First-principles data

InGaZnO4 (amorphous, 6.9 surface OH per nm²), N atom (in C11H24N3Zr; bonded to H, 2 C and Zr; donating an H bond to O) of reacted ZrCp(NMe2)3 (turned into C11H24N3Zr (with H from the slab, on Ga and O)), 0.86 nm⁻² coverage
functional: r2SCAN ΔSCF on r2SCAN+rVV10 geometries
remark: its lab check passed, but had no case like this; one small patch, and a learned potential made the glass; the surface is metastable, as it has a lower form; other products may be lower
core-level N 1s binding energy (from the vacuum level of the adsorbate-free surface, calibrated to one measured line): 404.60 eV

Cu (Fm-3m), free-standing 0.62 nm thick (111) film, 3 atomic layers, with 9 H atoms/nm² adsorbed in an ordered layer on the top face
functional: DFT (r2SCAN)
relaxed interlayer spacing (layers 1 and 2 from the top): 2.085 Å
relaxed interlayer spacing (layers 2 and 3 from the top): 2.041 Å